Computed values

HgTe (mercury(II) telluride) (space group P4_2/mnm) | r²SCAN+rVV10 | net magnetic moment: 0.00 μB/atom
Ag2InSbO6 (space group Ibca) | r²SCAN+rVV10 | density: 7.01 g/cm³ | energy above competing phases: 87 meV/atom | cohesive energy: 3.95 eV/atom
Ba7Ru3Nb4O21 (space group R3) | r²SCAN (remark: the magnetic order is undecided) | largest atomic moment: 0.43 μB | magnetisation: 0.05 T | size of the spin polarisation at Fermi level: 100 % | lead of parallel spins over the best other order: 2 meV per magnetic atom
BeFe(SCN)4 (space group P2/m) | HSE | calculated band gap: 2.82 eV
NbO2 (niobium(IV) oxide) (space group P-1) | r²SCANh | calculated band gap: 0.78 eV; vs observed: NbO2 (I41/a): band gap = 0.88 eV
Ca4MgCo(111) slab (space group F-43m), spin-paired calculation | GGA-PBEsol | surface energy: 0.61 J/m2
CuCrO3 (space group Im-3) | r²SCAN+U | density: 5.83 g/cm³ | energy above competing phases: 126 meV/atom | states at Fermi level: 0.32 per eV per atom
V3MoAl2C2 (space group P63/mmc) | r²SCAN | bulk modulus: 191 GPa
BiGaZrO5 (space group P-1) | r²SCAN+rVV10 | formation energy: -2.51 eV/atom
Sc2Zn3Ge3 (space group P6_3mc), spin-paired calculation | r²SCAN | density: 5.74 g/cm³ | cohesive energy: 3.48 eV/atom | states at Fermi level: 0.188 per eV per atom
Sr3Co2O5Br2 (space group C2) | the RPA on the spins' coupling (on r²SCAN+U's orbitals) | lead of parallel spins by the RPA: -156 meV per magnetic atom
Ba2LuO3(O2) (space group P2_1/c) | r²SCAN | net magnetic moment: 0.00 μB/atom